At the PET-OMat-S (machine-learned potential) level, In$_{2}$AlP$_{2}$As [P3m1] shows a volume of 25.4 Å³/atom.
According to DFT (r2SCAN), the (010) facet of InGa$_{2}$As$_{3}$ [Imm2] (film thickness 6.2 Å) has a mean distance to the nearest neighbour of 2.478 Å, a distance between the film's outermost nuclei of 4.754 Å and a shortest distance between two atoms of 2.447 Å.
At the WC level, the (100) facet of TiNbO$_{4}$ [I-4m2] (film thickness 3.9 Å) (remark: doubtful: it includes the strain energy of another functional's geometry) shows a surface energy of 0.63 J/m2.
When ZnO (F-43m) is measured, the band gap is 3.27 eV (zinc blende). According to HSE06@PBE, ZnO [F-43m] has a calculated band gap of 2.37 eV.